DFT results

compound & symmetry & method & remark & ΔE$_{mix}$ vs. R3m FePtNi$_{3}$ and R3m FePtCu$_{3}$ [meV per atom] \\
\hline
Fe2Pt2Cu5Ni & Pm & DFT-r2SCAN & doubtful: it includes the strain energy of another functional's geometry & 12.61 \\